DFT results

interstitial H in amorphous InGaZnO4 of low density (5.53 g/cm³) by HSE (remark: a learned potential made the glass; not checked against measurements; in r2SCAN it would probably ionise first at some sites) -> σ(E_a,min) over sites for a single metal-to-metal H hop, q = -1 0.33 eV